Calculated properties

crystal, space group, method, screening wave vector [Å⁻¹]
Ba2CdP2, Cmc2_1, a fit to the RPA's screening (on r2SCAN's bands), 1.19